DFT results

Compound; Symmetry; Functional; Crystal density [g/cm3]; E_compound − E_competing phases [meV atom⁻¹]; Cohesive energy [eV per atom]; DOS(EF) [per eV per atom]
Ga3NiGd; I4mm; r2SCAN meta-GGA; 8.06; -2; 4.06; 0.42